- Sc2MnNi9 (space group P4/mmm, tetragonal): r2SCAN meta-GGA interband ε2 (3 eV) 19, interband ε2 (5 eV) 8.9
- La3Y4Ag (space group P4/mmm, tetragonal): r2SCAN meta-GGA resistivity times mean free path along worst axis 117 ×10⁻¹⁶ Ω m²